Computed values

We ran HSE06 hybrid DFT on the (1 0 1) surface plane of Ag4CuLa5 in P4/mmm (10.8 Å film) and found that its calculated band gap Eg is 0.0 eV.

When a sheet of SrS2O6 in R3 (2 layers) is calculated with r2SCAN meta-GGA (remark: doubtful: the cells may differ in a second way, such as a distortion that only some of them made, so their differences needn't come from the stated change), the calculated band gap Eg is 6.4 eV.

When a nanosheet of Cr2PdTe6 in P-31m (1 layer) is calculated with r2SCAN meta-GGA, the calculated band gap Eg is 0.0 eV.

We ran HSE06 hybrid DFT on the (0 1 0) surface plane of BiGePt2 in Pbcm (10.9 Å film) and found that its calculated band gap Eg is 0.0 eV.

When the (0 0 1) surface plane of Bi2SSe2 in Pnma (11.2 Å film) is calculated with r2SCAN meta-GGA, the calculated band gap Eg is 1.5 eV.

We ran HSE06 hybrid DFT on the (0 1 0) surface plane of Br3K in P-1 (12.3 Å film) and found that its calculated band gap Eg is 1.8 eV.

We ran r2SCAN+rVV10 on the (0 1 0) surface plane of Cd3Mg2Se2Te3 in Imm2 (4.5 Å film) and found that its calculated band gap Eg is 2.3 eV.

When Pt3S2Se3Te in Cm is calculated with HSE06+D3(BJ), the calculated band gap Eg is 0.0 eV.

We ran HSE06 hybrid DFT on a (100) film of Hf2TaSi2 (about 14 Å thick (on the ordered crystal's own axes)) and found that its calculated band gap Eg is 0.0 eV.

When the (1 0 0) surface plane of AlCu2InTe4 in I-42m (9.1 Å film) is calculated with HISS, the calculated band gap Eg is 1.5 eV.

When KLi2Na2Rb3Te4 in Fmm2 is calculated with DD-r2SCANH, the calculated band gap Eg is 3.8 eV.

We ran HSE06 hybrid DFT on the (10-10) surface plane of Al3AsSb2 in P63mc (11.0 Å film) and found that its calculated band gap Eg is 1.3 eV.